Computed values

unsupported (101) nanosheet comprising 8 cationic layers of orthorhombic Pca21-HfO₂, in-plane lattice biaxially strained by -1.5%, c is the polar axis, negative face decorated with H⁺ and positive face with OH⁻, each at 1 per 35 Å²
functional: r²SCAN on r²SCAN+rVV10 geometries
remark: not checked against measurements
surface energy per unit area (mean of both faces, relative to the equally strained crystal and free H2O at 0 K): 1.28 J/m2
energy relative to the bulk monoclinic (P21/c) phase without strain and free H2O at 0 K: 440.8 meV per cation
total energy of the uncleaved crystal at matching strain relative to that of undeformed monoclinic bulk (space group P21/c): 88.0 meV per cation

alpha-quartz silicon(IV) oxide, point defect Feᵢ, charge +2, spin 2, about C1 symmetry, nucleus: Fe with 5 O at 2.00 to 2.31 Å, part of the defect and with the most spin
functional: hybrid DFT (HSE06)
N↑ − N↓ in the atom's Voronoi cell: 3.742 electrons
spin-up minus spin-down s occupation in the atom's PAW sphere: 0.026 electrons
p-projected spin magnetization within the atom's PAW sphere: 0.016 electrons
integrated d spin density inside the atomic PAW sphere: 3.646 electrons

a-In–Ga–Zn–O with cation ratio In:Ga:Zn = 4:2:3, O atom (bonded to 3 In; 2.61 Å from the defect) at an O vacancy holding two H (charge 0; as two H on metals; the missing O was bonded to 4 In; nearest metals In at 2.1 Å, In at 2.2 Å, In at 2.6 Å, In at 2.6 Å and In at 3.3 Å)
functional: DFT (r2SCAN)
remark: such values missed their lab check; a learned potential made the glass
nuclear quadrupole coupling constant C_Q of ¹⁷O: 5.97 MHz
asymmetry ηQ of the quadrupole coupling tensor: 0.21

gas-phase reaction Te(tBu)2 → TeH(tBu) + Me2C=CH2
functional: ωB97M-V//PBE0-D3(BJ)
remark: not checked against measurements
enthalpy of reaction at 298 K: 71.8 kJ mol⁻¹
G(products) − G(reactants) at 298 K and 1 bar: 15 kJ mol⁻¹
G(products) − G(reactants) at 500 K and 1 bar: -25 kJ mol⁻¹
G(products) − G(reactants) at 700 K and 1 bar: -65 kJ mol⁻¹

atomic I overlayer on Si-terminated TiSi₂(111), Strukturbericht type C54, slab cell with a surface area of 1.36 nm²
functional: optB88-vdW//rev-vdW-DF2
remark: not checked against measurements; the surface itself rearranges; at best metastable in rev-vdW-DF2
ΔEf per adsorbate at 8.8 nm^-2 vs. I2(g), mean: -0.90 eV

Ru (elemental ruthenium) (space group Fm3̄m, cubic), Pd_Ru at the (111) CTB
functional: DFT (r2SCAN)
remark: not checked against measurements; the reference site may not be converged
E_seg at the site nearest the fault plane, negative for binding: 0.267 eV
segregation energy at the lowest-energy site near the fault (negative = bound): -0.065 eV

hafnon (hafnium(IV) silicate), N(O)-Hᵢ complex, charge state +1, total spin 1/2, approximate point group C1
functional: DD-PBE0 on HSE06 geometries
remark: this charge is never the stable one
total net spin on hydrogen atoms: 0.03 electrons
total net spin on hafnium atoms: 0.00 electrons
total net spin on nitrogen atoms: 0.74 electrons
total net spin on oxygen atoms: 0.22 electrons
total net spin on silicon atoms: 0.00 electrons

H-terminated GaN(0001) apart from the reaction site, reaction Cl* + H* → HCl(g) (recombinative desorption) at two neighbouring top atoms (Ga-Cl and Ga-H), 75% H coverage of the top-layer atoms, lateral cell area 1.05 nm²
functional: HSE06-D3(BJ)//r²SCAN+rVV10
remark: not checked against measurements
reaction energy to the separated products: 3.72 eV